With DFT (PBEsol), we obtain for Li2PdGa in F-43m (remark: not checked against measurements) a squared Drude plasma energy of 55.8 eV². Calculations on Rh (rhodium) with RPBE (remark: not checked against measurements) yield a squared Drude plasma energy of 93.8 eV². With RPBE, we obtain for NiSi2 (nickel disilicide) in Fm-3m (remark: not checked against measurements) a squared Drude plasma energy of 31.7 eV². Calculations on CaAg in Cmcm with RPBE (remark: not checked against measurements) yield a squared Drude plasma energy (along a) of 17.0 eV², a squared Drude plasma energy (along b) of 20.2 eV² and a squared Drude plasma energy (along c) of 32.0 eV². With DFT (PBEsol), we obtain for Al4Ca in I4/mmm (remark: not checked against measurements) a squared Drude plasma energy (along a) of 28.1 eV² and a squared Drude plasma energy (along c) of 11.0 eV². With r2SCAN + SOC, we obtain for B2 osmium monosilicide (remark: not checked against measurements) a squared Drude plasma energy of 22.8 eV². Calculations on hexagonal niobium disilicide with RPBE (remark: not checked against measurements) yield a squared Drude plasma energy (along a) of 8.88 eV² and a squared Drude plasma energy (along c) of 14.8 eV². With RPBE, we obtain for LaCu2 in P6/mmm (remark: not checked against measurements) a squared Drude plasma energy (along a) of 28.1 eV² and a squared Drude plasma energy (along c) of 16.3 eV².